Computed values

compound	theory	spin magnetic moment of Ta [Bohr magnetons]	spin magnetic moment of Mn [Bohr magnetons]
C14 TaMn2	HSE	0.15	3.88